Calculated properties

When the (Ca_Al + Sc_Al) complex in 2H-AlN (charge 0, spin 1/2, about C1 symmetry, nucleus: Al with 4 N at 1.85 to 1.90 Å, 1.9 Å from the atom with the most spin) is calculated with PBEsol on HSE06 geometries, the quadrupole coupling constant CQ(²⁷Al) is 4.86 MHz and the Voronoi atomic spin population ρ is -0.002 electrons.